GaAlSb2 (space group P-4m2), Cr on Al's site, an ordered alloy; r2SCAN+rVV10; Bader charge of the Cr atom (defect charge 0) 0.78 e; Bader charge of the Cr atom (defect charge -1) 0.72 e; Bader charge of the Cr atom (defect charge -2) 0.60 e
stibnite Sb2S3, point defect Cr(Sb), Wyckoff 4c, CN = 5 (S), d_avg = 2.70 Å; r2SCAN+rVV10 (remark: this charge state isn't settled); Bader charge of the Cr atom (defect charge +3) 1.38 e